Computed values

| compound | system | functional | remark | result |
|---|---|---|---|---|
| cyclo[C(CH)CCCHCH(O)] adsorbed on Ir(100) | - | RPBE//rev-vdW-DF2 | the same calculation in rev-vdW-DF2 missed its lab check | formation energy (gas-phase references: CH4, H2O, H2) 9.86 eV |
| a-In–Ga–Zn–O with cation ratio In:Ga:Zn = 4:1:1 | In atom (neighbours O at 2.01, 2.12, 2.12, 2.27 and 2.31 Å; nearest metal Zn at 3.01 Å; 2.61 Å from the defect) at an O vacancy (charge +2; the missing O was bonded to 3 In and 1 Ga; nearest metals Ga at 2.3 Å, In at 2.6 Å, In at 2.6 Å, In at 2.6 Å and Zn at 2.7 Å) | r²SCAN | not checked against measurements; a learned potential made the glass; without the cell's charged background, about 0.2 eV higher per unit of positive charge; with the core hole its sign may differ | In 1s XPS binding energy shift (initial-state approximation) referenced to the mean of all In sites in the defect-free film 0.69 eV; initial-state contribution to the In 1s binding energy shift, referenced to the same atom with no defect present 0.39 eV |
| fcc Rh Σ9 (114)[1-10] symmetrical tilt grain boundary containing Ti | solute concentration per unit boundary area: 0.82 nm⁻² | GGA-PBEsol | the same calculation in r2SCAN missed its lab check | min. E_seg, E(most stable segregation site) − E(most stable site in bulk Rh) -0.33 eV |
| an Al vacancy near the interface of Si3N4 on the polar faces of Al0.25Ga0.75N | 5.8 Å into the Al0.25Ga0.75N from interface 1, the metal face, (0001), of Al0.25Ga0.75N against Si3N4, at a site bonded to 4 N | TASK | one site in one model; the same calculation in HSE06 missed its lab check | ε(0/-1) − E_VBM, Al0.25Ga0.75N 1.20 eV; ε(-1/-2) − E_VBM, Al0.25Ga0.75N 1.13 eV |
| amorphous InGaZnO4 (cooled at 3 K/ps) | O atom (bonded to 4 In; 3.78 Å from the defect) at an O vacancy (charge 0; the missing O was bonded to 2 In and 2 Zn; nearest metals In at 1.9 Å, In at 1.9 Å, Zn at 2.2 Å, Zn at 2.3 Å and Ga at 3.4 Å) | HSE06 on r2SCAN geometries | such values missed their lab check; a learned potential made the glass | electric quadrupole coupling constant C_Q of the O-17 nucleus 1.55 MHz |
| short-circuited W(110)/Hf0.5Zr0.5O2(001)/W(110) capacitor with a polar Pca2_1 film | 8 cation monolayers, chemically ordered alloy, epitaxially strained bcc W, ideal abrupt monodomain, nonpolar reference cubic fluorite, Ti substituted for the electrode metal in the plane next to the film at the top interface | r2SCAN+rVV10 | not checked against measurements | E_up − E_down per unit area 0.91 J/m²; V_top for equally stable P↑ and P↓ states (first order) -0.86 V |
| otherwise clean Si(001)-2×1 with rebonded SB steps | reaction BH2* → BH* + H* (decomposition of an adsorbed fragment; the group's H moves to a surface Si atom that is three or more bonds from its site, and its B atom bonds to a surface Si atom that is two bonds from its site) at two neighbouring rebonded atoms at a step's foot (Si-BH2 and Si-H), 4.73 nm² cell | HSE06-D3(BJ)//r2SCAN+rVV10 | not checked against measurements; a bare dimer is flat rather than buckled in some state; its electronic state is in doubt; the steps were kept buckled, though a level form with spins is lower in some methods; the surface rearranged as it relaxed | reaction energy -0.67 eV |
| a bilayer of α-In2Se3-type Al2Te3 (fourfold side down) in AbBcA AcCbA stacking | sites lettered from the bottom, anions in capitals | LDA | not checked against measurements; rough, as the gap is nearly or fully closed | ΔE vs. AbBcA BaAcB stacking 82.94 meV per unit cell; interlayer gap Δz between the interfacial atomic planes 4.147 angstrom; potential step (top vacuum minus bottom vacuum) -2054.4 mV |